We ran hybrid DFT (HSE06) on iron substituting for titanium (FeTi) in rhombohedral barium metatitanate and found that its distance from the Fe atom to its nearest neighbour, O (charge +4) is 1.72 Å, its displacement of the Fe atom from the lattice site (charge +4) is 0.15 Å, its distance from the Fe atom to its nearest neighbour, O (charge +3) is 1.75 Å, its displacement of the Fe atom from the lattice site (charge +3) is 0.01 Å, its distance from the Fe atom to its nearest neighbour, O (charge +2) is 1.73 Å and its displacement of the Fe atom from the lattice site (charge +2) is 0.05 Å.
We ran DD-RSH-CAM on a Fe substitutional on Dy in cubic Dy₂O₃ (Ia3̄) (lattice site of multiplicity 8 and Wyckoff letter a, bonded to 6 O, bond lengths averaging 2.28 Å) (remark: this charge state isn't settled) and found that its distance from the Fe atom to its nearest neighbour, O (charge -1) is 2.21 Å and its displacement of the Fe atom from the lattice site (charge -1) is 0.03 Å.
When iron substituting for lithium (FeLi) in ferroelectric lithium metatantalate (R3c) is calculated with DFT (r2SCAN), the distance from the Fe atom to its nearest neighbour, O (charge 0) is 2.06 Å, the displacement of the Fe atom from the lattice site (charge 0) is 0.30 Å, the distance from the Fe atom to its nearest neighbour, O (charge -1) is 2.15 Å and the displacement of the Fe atom from the lattice site (charge -1) is 0.38 Å.
We ran DD-RSH-CAM on iron substituting for niobium (FeNb) in B-diniobium pentoxide (remark: this charge state isn't settled) and found that its distance from the Fe atom to its nearest neighbour, O (charge +7) is 1.80 Å, its displacement of the Fe atom from the lattice site (charge +7) is 1.39 Å, its distance from the Fe atom to its nearest neighbour, O (charge +5) is 1.81 Å, its displacement of the Fe atom from the lattice site (charge +5) is 1.09 Å, its distance from the Fe atom to its nearest neighbour, O (charge -1) is 1.95 Å and its displacement of the Fe atom from the lattice site (charge -1) is 0.19 Å.
When iron at an interstitial site (Fe_{i}) in o-hafnium(IV) oxide (Pca2_1) is calculated with DD-RSH-CAM, the distance from the Fe atom to its nearest neighbour, O (charge +6) is 1.80 Å, the distance from the Fe atom to its nearest neighbour, O (charge +3) is 1.88 Å, the distance from the Fe atom to its nearest neighbour, O (charge +2) is 1.93 Å, the distance from the Fe atom to its nearest neighbour, O (charge +1) is 1.95 Å, the distance from the Fe atom to its nearest neighbour, O (charge 0) is 1.93 Å and the distance from the Fe atom to its nearest neighbour, O (charge -2) is 2.09 Å.